Calculated properties

| Crystal | Symmetry | Functional | Formation energy [eV/atom] |
|---|---|---|---|
| Sr2HgBiAs | P21/m | r²SCAN+rVV10 | -0.92 |